DFT results

Compound; Space group; System; Method; PBE0 bandgap (33% HF exchange) [eV]
rhombohedral AgCoF3; R-3c, rhombohedral; share: 33; PBE0 with 33% exact exchange; 4.86